Li6CuV2O6F3 [P-1] | r2SCAN+U | heat of formation: -2.49 eV/atom
zinc blende GaN | r²SCAN | heat of formation: -0.62 eV/atom; vs measured: GaN (P63mc): formation enthalpy = -37.7 kcal/mol (N2 equilibrium pressure)
LiCu3 [Pm-3m] | r²SCAN | heat of formation: 0.00 eV/atom
trigonal CdInGeAsSeCl2 [P-3m1] | r²SCAN | heat of formation: -0.77 eV/atom
cubic UB12 [Fm-3m] | r²SCAN | heat of formation: -0.28 eV/atom; vs measured: formation enthalpy = -433.2 kJ/mol, or -0.3454 eV/atom (298 K)
tetragonal Co2Ni3Ag7Al4Ge2 [P4/mmm] | r²SCAN | heat of formation: -0.24 eV/atom
trigonal PbAs2O6 [P-31m] | HSE06 | heat of formation: -1.28 eV/atom
hexagonal SrMg3Zn2 [P6/mmm] | r²SCAN | heat of formation: -0.13 eV/atom
monoclinic Zn2P2O7 [C2] | HSE06 | heat of formation: -2.10 eV/atom; vs measured: Zn2P2O7 (C2/c): formation enthalpy = -600 kcal/mol, or -2.365 eV/atom (single crystal, 298.15 K)
tetragonal Hg3Zn3Se2S4 [P-4m2] | r2SCAN+rVV10 | heat of formation: -0.55 eV/atom
trigonal Al2OSe2 [P-3m1] | HSE06 | heat of formation: -1.65 eV/atom
tetragonal Tl2Ca2Pb2Mg3Ge4Se16 [I-42d] | HSE06 | heat of formation: -0.85 eV/atom